[PET-MAD-S 1.6 (machine-learned potential)] monoclinic Ta₂NbC₃ (space group C2/m): formation enthalpy = -0.72 eV atom⁻¹